Computed values

r²SCAN with spin–orbit coupling gives positive charge carriers (holes) in antimony sulfobromide (SbSBr) (No. 62) a maximum PF/τ at 300 K of 11 ×10¹⁰ W/(m K² s), a maximum PF/τ at 600 K of 26 ×10¹⁰ W/(m K² s) and a maximum PF/τ at 900 K of 37 ×10¹⁰ W/(m K² s).